Computed values

HCl on NH2/H-terminated Si(100)-(2×1), one of each per dimer, with the NH2 groups all on one side of the dimer row, coverage 0.85 per nm², reacted: split into Cl (unbound) and H (on N), 1 Cl-H bond opened
functional: rev-vdW-DF2//r²SCAN+rVV10
remark: not checked against measurements; other products may be lower
ΔE_ads, reactive, from the gas phase (exothermic < 0): -0.90 eV